Computed values

At the HSE06 level, cubic HfV2O7 (space group Pa-3, #205) shows a formation energy per atom of -2.83 eV/atom.
At the r²SCAN level, a nanosheet of CaI2 shows an ionization potential (IP) of 7.07 eV.
At the PBEsol level, the (110) surface of TiMnRuSn (space group F-43m) (4.3 Å film) (remark: doubtful) shows a density of states N(E) averaged over approximately E_F ± 0.2 eV of 0.896 states/eV per atom, a spin polarisation in the vicinity of the Fermi level of -50.54 % and a maximum site-projected spin moment of 2.880 μB.
According to BEEF-vdW, the (10-11) surface of HfNi6Ge6 (space group P6/mmm) (7.6 Å film) has a density of states N(E) averaged over approximately E_F ± 0.2 eV of 0.776 states/eV per atom.
At the r²SCAN level, the neutral vanadium self-interstitial in InMnVF6 (space group P312, #149) (27-atom cell, from the pure elements) (remark: doubtful: the reference from which the result counts may be unsound) shows a formation energy E_f of -0.76 eV.
According to HSE06, the (110) surface of Ta2AuAl (space group P4mm, #99) (4.0 Å film) has a calculated band gap of 0.00 eV.
At the r2SCAN+rVV10 level, O(i)⁰ in NaFeAlH6 (space group P312, #149) (72-atom cell) shows a net μ_spin per cell of 2 μB.
At the PBEsol level, the (100) surface of Ni3Al2 (space group Fdd2, #43) (4.2 Å film) shows a density of states N(E) averaged over approximately E_F ± 0.2 eV of 0.920 states/eV per atom.